Simulation summary

Q: What does r2SCAN ΔSCF on r2SCAN+rVV10 geometries give for a surface Hf atom (bonded to 6 F, and to N of the adsorbate; 0.2 Å below the adsorbate-free surface's top heavy atom) beside intact adsorbed HfCp(NMe2)3 on fluorinated monoclinic HfO2(-111), with 18.3 F per nm² (coverage 0.76 per nm²) (remark: its lab check passed, but had no case like this; the surface is metastable, as it has a lower form; its calibration, in a metal, may not carry over; a bond of the surface opens; less sure, as electrons probably drifted into a level that the hole pulls down; less sure for a transition metal in a compound)?
A: The Hf 4f7/2 binding energy (referenced to the vacuum level of the adsorbate-free surface, calibrated to one measured line) is 25.18 eV.